{"compound": "W2MoO9", "space_group": "Cmmm", "method": "PBE", "cell volume per atom [Å^3/atom]": 15.2}